monoclinic Nb2S(001) slab (C2/m) by RPBE => RPBE molecular adsorption energy of H2 -0.15 eV
tetragonal Ni6CuAl(112) slab (P4/mmm) by RPBE => RPBE molecular adsorption energy of H2 -0.11 eV